r²SCAN + SOC predicts that Sr3Si8P14 (P21/c) has a spin splitting ΔE_VB of 0.00 meV, a valence-band spin-splitting coefficient α of 0.00 eV Å, a spin splitting Δ_CB of 0.00 meV and a SOC-induced spin-splitting parameter α (conduction band) of 0.00 eV Å. r2SCAN predicts that intermetallic VRh2Ir (Amm2) has an optical dielectric constant (real part, 633 nm) of 6.5 and an ε_2 at 633 nm of 64.